DFT results

compound	space group	system	functional	remark	result
TaNbCrRu	P4mm	(1 1 0) surface, 6.6 Å film	MS-PBEl	-	density of electronic states g(E) within roughly 0.2 eV on either side of the Fermi level 0.708 states/eV per atom; spin polarization near the Fermi level -21.66 %; largest local spin magnetic moment μ_spin 2.611 Bohr magnetons
CdHgZn2Te4	Cm	(0 1 0) surface, 6.6 Å film	HSE06	-	computed lowest direct band-gap energy E_dir 2.422 eV
Ti6CuAl	P-6m2	neutral titanium monovacancy (site 2 of 2), 24-atom cell	r2SCAN	-	avg. 1NN radial relaxation around the defect (+ outward, − inward) -0.045 Å; maximum change in position of a host atom 0.203 Å
SrSnGeO5	C2/c	bismuth dopant on a germanium site, 1 in 4	HSE06	-	computed max. energy gap near E_F 1.109 eV; computed electronic gap between occupied and empty levels 0.953 eV; total spin moment m_s of the cell 1 Bohr magnetons; largest local spin magnetic moment μ_spin 0.233 Bohr magnetons
Ir3Zn	P-6m2	(11-20) surface, 8.2 Å film	r2SCAN	-	density of electronic states g(E) within roughly 0.2 eV on either side of the Fermi level 1.018 states/eV per atom
Ba2MgAsSb	Cmc2_1	(1 0 0) surface, 4.7 Å film	HSE06	-	computed band gap E_g 1.5 eV
MnCu6Ga	Amm2	Au substituting for Cu (site 2 of 4), 1 in 24	MACE-MPA-0 (machine-learned potential)	-	substitution energy E_sub -0.1 eV
BaAuSn3	I4mm	(1 0 0) surface, 5.0 Å film	HSE12+SOC	doubtful: it includes the strain energy of another functional's geometry	surface energy 0.5 J/m2
NbSn4S8Se2	P-3m1	-	HSEsol	-	density of electronic states g(E) within roughly 0.4 eV on either side of the Fermi level 0.136 states/eV per atom
InAl5N3As3	Cm	phosphorus dopant on an arsenic site (site 2 of 3), 1 in 9	r2SCAN	-	unit-cell parameter a 13.29 Å; b 3.619 Å; lattice parameter c 8.553 Å; doped-site bond distance d_avg, averaged over the 4 nearest neighbours 2.340 Å; change in average atomic volume -0.652 %
Mg2Sc3Ni2	Cmmm	(1 1 0) surface, 7.2 Å film	PBEsol	-	avg. NN distance r_NN 2.613 Å; film thickness (nucleus to nucleus) 6.454 Å; minimum nearest-neighbour distance 2.398 Å
ordered ScAs0.5Sb0.5	P4/mmm	(1 1 0) surface, 14.0 Å film	PBEsol	-	surface energy 0.6 J/m2